DFT results

| Crystal | System | Functional | Remark | Result |
|---|---|---|---|---|
| non-crystalline SiO2 with 4.1 F atoms per square nanometre | ligand transfer F* + GaCl3 → Cl* + GaFCl2, which hands Cl to a top Si atom (originally bonded to 3 O and 1 F), in-plane supercell area: 1.45 nm2 | transition-state theory on r2SCAN+rVV10 | this method missed its lab check on barriers; one patch of a glass that a learned potential made; the products lie above the transition state; the surface is metastable, as it has a lower form | log10 r (r in s⁻¹ per free site) from the gas phase at 1 Torr, 150 °C -6.5; log10 r (r in s⁻¹ per free site) from the gas phase at 1 Torr, 250 °C -5.1; log10 r (r in s⁻¹ per free site) from the gas phase at 1 Torr, 350 °C -4.1; log10 of the unimolecular rate constant in s⁻¹ at 150 °C, adsorbed state to transition state -2.7; log10 of the unimolecular rate constant in s⁻¹ at 250 °C, adsorbed state to transition state 0.0; log10 of the unimolecular rate constant in s⁻¹ at 350 °C, adsorbed state to transition state 1.9 |
| Ge(100)-(2×1) bearing one H and one SH per dimer, with the SH groups lined up along one side of the row | etch step (*Ge)2(*GeH)Ge(SH) + H2O(g) → (*Ge)(*GeH)Ge(OH)(SH) + *GeH (H2O breaking the Ge-Ge back bond), Ge site with initial Ge–S 2.26 Å and Ge–Ge 2.45/2.46/2.50 Å, 1.28 nm² cell | transition-state theory on ωB97M-V//r2SCAN+rVV10 | r2SCAN+rVV10 missed its lab check on barriers | log10 r (r in s⁻¹ per free site) from the gas phase at 1 Torr, 25 °C -22.1; log10 r (r in s⁻¹ per free site) from the gas phase at 1 Torr, 250 °C -11.8; log10 r (r in s⁻¹ per free site) from the gas phase at 1 Torr, 600 °C -6.3; log10 of the unimolecular rate constant in s⁻¹ at 25 °C, adsorbed state to transition state -18.2; log10 of the unimolecular rate constant in s⁻¹ at 250 °C, adsorbed state to transition state -5.3; log10 of the unimolecular rate constant in s⁻¹ at 600 °C, adsorbed state to transition state 1.6 |